DFT results

Calculations on ZrPd3 (I4/mmm) with r²SCAN yield a resistivity times mean free path, ρλ (in the basal plane) of 15.88 10⁻¹⁶ Ω m² and a resistivity times mean free path, ρλ (along c) of 16.80 10⁻¹⁶ Ω m². Calculations on SnLiRbCl$_6$ (P312) (biaxially strained by +1.6% in the (0001) plane, cell otherwise fixed) with OFR2 yield a theoretical band gap of 3.19 eV. With GGA-PBEsol, we obtain for AuNi$_3$Ca$_2$ (R-3m) a volume of 16.1 Å³ per atom. Calculations on ZrSe$_5$ (Cmcm) with optPBE-vdW yield a shear modulus (Hill average) of 11.69 GPa, a Young's modulus (Hill average) of 30.38 GPa and a Poisson's ratio (Hill average) of 0.300.